{"formula": "tetragonal Cd2GeO4", "sg": "I4/mmm, no. 139", "xc": "MACE-MPA-0 (machine-learned potential)", "elastic stiffness coefficient c44 [GPa]": 59.28, "Voigt-Reuss-Hill Poisson ratio ν_VRH": 0.330, "vL (polycrystal) [km/s]": 5.542, "vt (polycrystal) [km/s]": 2.793, "elastic-constant Debye temperature TD [K]": 407.6}
{"formula": "monoclinic Co4FeGa", "sg": "C2/m, no. 12", "xc": "TM", "magnetic moment [μB per atom]": 1.47}